Compound & Case & Functional & Remark & Smallest-magnitude ¹¹B A-tensor principal component [MHz] & Principal ¹¹B hyperfine coupling constant with the second-largest absolute value [MHz] & Principal ¹¹B hyperfine coupling constant with the largest absolute value [MHz] & Core polarisation term of the ¹¹B isotropic HFCC [MHz] \\
\hline
h-boron nitride & C–C complex (C_B–C_N), at the measured lattice, charge -1, spin 1/2, about C2v symmetry, nucleus: B with 3 N at 1.44 to 1.46 Å, 2.49 Å from the atom with the most spin, mean of 2 alike & HSE06 & in a test radical the isotropic part was over 25% off the all-electron value & 0.10 & 1.41 & 6.06 & -3.16 \\